Hf2ZrN2 in R-3m, -1.2% biaxial strain in the (10-10) plane
functional: PBE
volume: 13.9 Å3/atom